DFT results

intact Si–Si bond close to the SiO2/Si(001) interface, 0.2 Å into the amorphous SiO2 from interface 2, total charge 0, reaction: Si-Si + HCl → Si-Cl + H-Si | RPBE (remark: one path at one site in one model; an end point may not be fully relaxed; the path dips below its end; not checked against measurements) | E_FS − E_IS: 1.85 eV
regular Si-N bond near the interface of nitrided SiO2 on 4H-SiC(11-20), 0.8 Å into the 4H-SiC from interface 1, total charge 0, reaction: among the atoms of Si-N + H2O, a step that breaks Si-O and O-H and forms Si-O, Si-O and N-H | r²SCAN (remark: one path at one site in one model; not checked against measurements) | E_FS − E_IS: 0.59 eV